Simulation summary

RbK3Tl2I6 [C2, no. 5] by r2SCAN+SOC (remark: doubtful: it includes the strain energy of another functional's geometry) → mixing energy relative to K2TlI3 and Rb2TlI3 in the Immm structure 0.824 meV atom⁻¹